Simulation summary

Formula  Space group  Method  Strongest infrared line [cm-1]  Strongest infrared line's intensity [km/mol]  Total infrared intensity [km/mol]  Highest polar longitudinal frequency [cm-1]
La2O6ScV  P2_1/c, No. 14  r2SCAN+U and HSE06  335  1445  10925  689
AlNaP2S6  Fdd2, No. 43  DFT-r2SCAN  593  418  3393  617
kotoite (B2Mg3O6)  -  DFT-r2SCAN  1281  1888  7649  1421
olivine-type Mn2Se4Sn  -  r2SCAN+rVV10 and PBEsol+U  150  293  1652  269
La3O10Re2  C2/m, No. 12  r2SCAN and HSE06  633  2656  16294  777
In2SnTe4  I-4, No. 82  r2SCAN+rVV10 and r2SCAN  165  648  1756  182
BO3S3Sm3  P-1, No. 2  DFT-r2SCAN  1299  1857  7645  1339
Ca2ScMoO6  P21/c  r2SCAN+U and HSE06  235  1400  13663  777
As2SSe2  R-3m, No. 166  r2SCAN+rVV10 and r2SCAN  55  6219  7071  281
HgRb6Se4  P6_3mc, No. 186  r2SCAN+rVV10 and r2SCAN  109  284  982  162
hexagonal InGaO3  P63/mmc  DFT-r2SCAN  381  1554  3221  667
BaLa2WO7  P21/c  DFT-r2SCAN  310  1792  12242  791
Sc2(SeO3)3  P63/m  DFT-r2SCAN  673  3108  11890  945
Tl2Nb3Br9  C2/m  r2SCAN+rVV10 and r2SCAN  210  200  1127  266
FO2Ta  Cc, No. 9  DFT-r2SCAN  545  2092  7779  1070
AsFO4Ti  C2/c, No. 15  DFT-r2SCAN  796  1694  9429  990
Ba2ZnF6  I4/mmm  DFT-r2SCAN  168  772  2045  502
GaNd3O6  Cmc2_1, No. 36  DFT-r2SCAN  307  1360  7708  658
AgGaOS  P2_1/c, No. 14  DFT-r2SCAN  521  606  1940  687
Gd3OsO7  Amm2  r2SCAN and HSE06  264  1712  12527  842
zircon (O4SiZr)  -  DFT-r2SCAN  868  2536  6304  1100
Na3LiP2O7  C2221  DFT-r2SCAN  1105  988  6130  1199
InLa5Se8  I-4, No. 82  r2SCAN+rVV10 and r2SCAN  124  1373  4681  207
O8Sc2V3  P-1, No. 2  PBEsol+U  458  3914  14733  770